LiLa₂Al₃ (R3̄m) / r²SCAN / unscreened plasma energy of free electrons: 4.13 eV / least unscreened plasma energy over polarisations: 2.91 eV / lowest plasmon: 12.35 eV / plasmonic quality −ε1/ε2 at 633 nm: 0.14 / sunlight absorbed by an opaque piece: 36 % / daylight through a 10 nm film: 17 %
YMgGa₂ (P4/mmm) / r²SCAN / bulk modulus: 66 GPa
Sr₂LaGaO (P4/mmm) / r2SCAN+rVV10 / field gradient Vzz (O): 0.42 ×10²¹ V/m² / field gradient's asymmetry (O): 0.00 / quadrupole coupling size (O): 0.261 MHz / highest NQR line (O): 0.078 MHz
Mn₂Nb₃VO₁₂ (Pc) / r2SCAN+U shifted to the HSE06 gap / calculated onset above band gap: 0.19 eV / onset of direct absorption at 10 per μm: 2.57 eV / direct absorption at 589 nm: 0.00 per μm / efficiency of an ideal solar cell 0.5 μm thick by direct absorption: 15.8 %
CuCrTe₄ (P2/m) / r2SCAN+rVV10 / shear modulus: 24.0 GPa / Young's modulus: 59.3 GPa / Poisson ratio: 0.24 / density: 6.62 g/cm³ / hydrostatic bulk modulus: 35.5 GPa / universal anisotropy index: 0.64
Nb₂Se₃ (P2₁/m) / r²SCAN / states at the Fermi level per eV per atom of its element (Nb 4d): 0.77 / states at the Fermi level per eV per atom of its element (Se 4p): 0.13
Li6UTi2N6 (P-31m) / r²SCAN / states at Fermi level with spin-orbit coupling: 0.20 per eV per atom
Tl₂CuPdF₆ (I4/mmm) / r²SCAN / distance to the next valence band of its spin: 0.32 eV